DFT (r2SCAN) predicts that a neutral vacancy on the silicon sublattice (V(Si)) in AlHf2Si2 (Immm) (30 atoms/cell) has a mean outward shift of the defect site's first shell of neighbours of -0.084 Å and a largest shift of a host atom of 0.361 Å.
MACE-MPA-0 (machine-learned potential) gives a germanium-on-indium substitution (Ge(In)) (site 3 of 3) in AlCu4In3Se8 (P1) (1-in-6 replacement) a substitution energy of 1.14 eV.
MACE-MPA-0 (machine-learned potential) gives a neutral vacancy on the oxygen sublattice (V(O)) in portlandite (CaH2O2) (supercell size: 45 atoms, reference: pure elements) a defect formation energy of 4.43 eV.
rMS-RPBEl gives the Al2AuZr (001) surface (Cmcm) (13.4 Å thick) a density of states within about 0.2 eV of the Fermi level of 0.662 states/eV per atom.
DFT (r2SCAN) predicts that a neutral S vacancy (site 7 of 10) in Zr2Sn2PtS10 (P3m1) (45-atom cell) has a theoretical widest gap near the Fermi level of 0.786 eV and a theoretical gap between filled and empty levels of 0.786 eV.
MS-PBEl predicts that a neutral vacancy on the aluminum sublattice (V(Al)) in AgAlCu2 (P4mm) (32 atoms/cell) has a density of states within about 0.4 eV of the Fermi level of 0.283 states/eV per atom.
DFT (r2SCAN) predicts that Se2SiTe3Y6 (C2/m) has a volume of 26.9 Å³ per atom.
OFR2 predicts that LaYGa2Al2 (P-3m1) (remark: doubtful: it includes the strain energy of another functional's geometry) has an energy of formation of -0.65 eV per atom.